First-principles data

[r2SCAN meta-GGA] HfV2TaC4 (Pmm2): density of states N(E) averaged over approximately EF ± 0.2 eV = 0.393 states/eV per atom
[r2SCAN meta-GGA] Co2TaMg (P4/mmm, no. 123), +0.8% biaxial strain in the (001) plane: atomic volume = 14.5 Å³ per atom